* FeNi₄Ru₃ (space group R3̄m), at p = 7.5 GPa: LAK computed band gap 0.00 eV
* MoSe₈VW₂ (space group P3m1): PBE+D3(BJ) computed band gap 0.00 eV
* Ti4S4Te3Se, sheet: HSE computed band gap 0.15 eV
* AlO₄Sb (space group P3₁21), (0001) biaxial strain, ε = +1.5%: PBE+D4 computed band gap 2.62 eV
* CoO₂Zn (space group P3m1), P3m1 site ordering, fraction of unlike pairs = 33%: GGA-PBEsol computed band gap 0.00 eV
* Ga₄SSe₂Te (space group P3m1), +1% uniaxial deformation along [112̄0], cell otherwise fixed: PBE0@PBE computed band gap 1.63 eV
* BiGa₂InO₆ (space group R3), [11̄00]–[0001] shear strain: +1.2%: PBE0@PBE computed band gap 3.65 eV
* Zn5SeTe4 (space group Imm2), +2.25% biaxial strain in the (001) plane: HSE06@PBE computed band gap 1.79 eV
* CdCs₂O₆SSe (space group R3m), at p = 4.5 GPa: HSE06@PBE computed band gap 5.05 eV
* Ag₁₂AuIn₃ (space group Pmmm), +0.8% uniaxial deformation along [010]: LDA computed band gap 0.00 eV
* ordered W₀.₆Mo₀.₄ (space group C2/m), +1.6% biaxial strain parallel to (001), zero out-of-plane strain: LAK computed band gap 0.00 eV
* O₆Pb₂TiZr (space group Pmm2), (001) biaxial strain, ε = +1.5%: HSE (remark: doubtful: the cells may differ in a second way, such as a distortion that only some of them made, so their differences needn't come from the stated change) computed band gap 3.73 eV